DFT results

LAK + defect scattering theory run on Al3Zr [I4/mmm], interstitial H next to a vacancy of Zr, D023 structure (remark: not checked against measurements) finished: Δρ_0,avg/c in the dilute limit = 38.3 μΩ cm per at.%
LAK + defect scattering theory run on VSi2 [P6_222], carbon at an interstitial site neighboring a vanadium vacancy defect, in a hole beside the vacant site (remark: not checked against measurements; only the initial slope, as a whole at.% may add far less) finished: Δρ_0,avg/c in the dilute limit = 94.1 μΩ cm per at.%
r2SCAN + defect scattering theory run on ZrSi2 [Cmcm], Cl on Si's site near Si on Zr's site (remark: not checked against measurements; less reliable, as a host atom has left its site; another form has nearly the same energy) finished: Δρ_0,avg/c in the dilute limit = 111 μΩ cm per at.%, residual resistivity increase per at.% of defects along [100], dilute limit = 77.6 μΩ cm per at.%, residual resistivity increase per at.% of defects along [010], dilute limit = 198 μΩ cm per at.%, specific residual resistivity along the c axis (dilute limit) = 57.7 μΩ cm per at.%
LAK + defect scattering theory run on Al8Mo3 [C2/m], interstitial C next to a vacancy of Mo, vacancy on the 4i Mo site, in a hole beside the vacant site, cell with β = 101° (remark: not checked against measurements; only the initial slope, as a whole at.% may add far less; may not be converged with the cell's size) finished: Δρ_0,avg/c in the dilute limit = 12700 μΩ cm per at.%
PBEsol + defect scattering theory run on ScSi [Cmcm], oxygen at an interstitial site neighboring a scandium vacancy defect, in a hole beside the vacant site (remark: not checked against measurements; another form may be the real one) finished: Δρ_0,avg/c in the dilute limit = 65.4 μΩ cm per at.%
PBEsol + defect scattering theory run on Ni2Si [Pnma], P on Si's site near Si on Ni's site, replacing one 4c Ni atom whose nearest neighbor is Si at 2.32 Å (remark: not checked against measurements) finished: Δρ_0,avg/c in the dilute limit = 28.1 μΩ cm per at.%
r2SCAN + defect scattering theory run on ScAl3 [Pm-3m], additional atom of scandium, on an Al site, having kicked out the Al atom (remark: not checked against measurements; less reliable, as a host atom has left its site) finished: dilute-limit defect resistivity per at.% = 26.8 μΩ cm per at.%
r2SCAN + defect scattering theory run on TiSi [Pnma], carbon at an interstitial site neighboring a titanium vacancy defect (remark: not checked against measurements; only the initial slope, as a whole at.% may add far less; only metastable, as the same atoms are lower as a pair) finished: Δρ_0,avg/c in the dilute limit = 87.8 μΩ cm per at.%, residual resistivity increase per at.% of defects along [100], dilute limit = 91.5 μΩ cm per at.%, residual resistivity increase per at.% of defects along [010], dilute limit = 87.3 μΩ cm per at.%, specific residual resistivity along the c axis (dilute limit) = 84.6 μΩ cm per at.%
r2SCAN + defect scattering theory run on Al3Pt2 [P-3m1], O at a vacancy of Pt near Pt on Al's site, replacing one 1a Al atom (remark: not checked against measurements) finished: Δρ_0,avg/c in the dilute limit = 48.4 μΩ cm per at.%, residual resistivity increase per at.% of defects along [100], dilute limit = 36.6 μΩ cm per at.%, specific residual resistivity along the c axis (dilute limit) = 72.2 μΩ cm per at.%
r2SCAN + defect scattering theory run on PtAl2 [Fm-3m], O at a vacancy of Pt near Pt on Al's site (remark: not checked against measurements) finished: dilute-limit defect resistivity per at.% = 17.3 μΩ cm per at.%
RPBE + defect scattering theory run on AlIr [Pm-3m], O at a vacancy of Ir near Ir on Al's site (remark: not checked against measurements; spin-orbit coupling would change it) finished: dilute-limit defect resistivity per at.% = 101 μΩ cm per at.%